Calculated properties

## orthorhombic WP₂, (001) plane strained biaxially by +1%
PET-OMAD-S (machine-learned potential) results
lowest optical phonon at the zone centre (negative if imaginary): 145.3 cm⁻¹